DFT results

Formula & Method & Result \\
\hline
(110) face of molybdenum with one nickel atom incorporated substitutionally in its first atomic layer & rev-vdW-DF2 & height of Ni above the clean surface's top atoms -0.18 Å; displacement of Ni from the lattice site 0.18 Å; distance from Ni to the nearest Mo 2.55 Å; Bader charge of Ni -0.49 e; largest displacement of a host atom 0.05 Å \\
Ni in place of one Al atom 4.4 Å below the Al/Ir-terminated IrAl(110) surface & rev-vdW-DF2 & height of Ni above the clean surface's top atoms -4.43 Å; displacement of Ni from the lattice site 0.03 Å; distance from Ni to the nearest Ir 2.56 Å; distance from Ni to the nearest Al 2.97 Å; Bader charge of Ni 0.19 e; largest displacement of a host atom 0.06 Å \\
substitutional Ni on one Al site 4.0 Å below the Al-terminated Al3Ta(110) surface & rev-vdW-DF2 & height of Ni above the clean surface's top atoms -3.86 Å; displacement of Ni from the lattice site 0.11 Å; distance from Ni to the nearest Ta 2.63 Å; distance from Ni to the nearest Al 2.73 Å; Bader charge of Ni -0.87 e; largest displacement of a host atom 0.08 Å \\
Ni in place of one Rh atom in the top plane of the Rh(111) surface & rev-vdW-DF2 & height of Ni above the clean surface's top atoms -0.07 Å; displacement of Ni from the lattice site 0.07 Å; distance from Ni to the nearest Rh 2.59 Å; Bader charge of Ni 0.13 e; largest displacement of a host atom 0.01 Å \\